{"formula": "HfPt2Cu", "case": "(100) film, about 8 Å thick ({110} on the underlying tetragonal axes), with Ag for the outermost Cu", "xc": "r²SCAN", "vacuum work function [eV]": 4.67}
{"formula": "(110) FeCoNi3 surface", "sg": "I4mm", "case": "5.2 Å film", "xc": "HISS", "remark": "doubtful: the cells may be in different spin or electronic states, so their differences needn't come from the stated change", "vacuum work function [eV]": 4.23}
{"formula": "(11-20) CsPrS2 surface", "sg": "R-3m", "case": "8.4 Å film", "xc": "PBEsol+SOC", "vacuum work function [eV]": 2.79}
{"formula": "(010) Sc2PtPdGa4 surface", "sg": "Amm2", "case": "10.6 Å film", "xc": "GGA-PBEsol", "vacuum work function [eV]": 4.43}
{"formula": "(001) TaMoB surface", "sg": "Cmcm", "case": "4.7 Å film", "xc": "rev-vdW-DF2", "vacuum work function [eV]": 4.36}
{"formula": "VB2 (vanadium diboride)", "case": "slab model of the (10-11) surface, about 8 Å thick, with Hf for the outermost V", "xc": "mBEEF", "vacuum work function [eV]": 3.80}
{"formula": "Ru4CuAl5", "case": "slab model of the (110) surface, about 9 Å thick ({310} on the underlying cubic axes), with Ni for the outermost Ru", "xc": "HSE", "vacuum work function [eV]": 4.19}
{"formula": "(11-20) BaIrIn2 surface", "sg": "R3m", "case": "9.3 Å film", "xc": "DFT-LDA", "vacuum work function [eV]": 3.00}
{"formula": "HfPdSi", "sg": "P-62m", "case": "(10-10) surface, 13.2 Å film", "xc": "r²SCAN+rVV10+SOC", "vacuum work function [eV]": 4.32}
{"formula": "(110) ordered Hf0.5Ti0.5Si2 surface", "sg": "Pmma", "case": "7.6 Å film", "xc": "r²SCAN+SOC", "vacuum work function [eV]": 4.25}
{"formula": "(10-10) Ti2FeAl3 surface", "sg": "P63/mmc", "case": "13.1 Å film", "xc": "HSE", "remark": "doubtful", "vacuum work function [eV]": 4.00}
{"formula": "(010) Y3Sc7 surface", "sg": "C2/m", "case": "9.4 Å film", "xc": "HSE", "vacuum work function [eV]": 2.67}
{"formula": "Ti2MoAl3", "case": "slab model of the (100) surface, about 8 Å thick (on the ordered crystal's own axes), with Ge for the outermost Al", "xc": "r²SCAN", "vacuum work function [eV]": 3.61}
{"formula": "BaAu5", "sg": "P6/mmm", "case": "(10-10) surface, 16.0 Å film", "xc": "r²SCAN", "vacuum work function [eV]": 4.47}
{"formula": "(100) Co2Cu5 surface", "sg": "Immm", "case": "3.7 Å film", "xc": "r²SCAN+rVV10", "vacuum work function [eV]": 4.42}
{"formula": "(110) Rh4PtGa5 surface", "sg": "P4/mmm", "case": "4.1 Å film", "xc": "r²SCAN", "vacuum work function [eV]": 4.81}